DFT results

[PBEsol] ZrAgAl, (100) slab, roughly 11 Å in thickness, outermost Ag sites occupied by Zn: density of states within about 0.2 eV of the Fermi energy = 0.581 states/eV per atom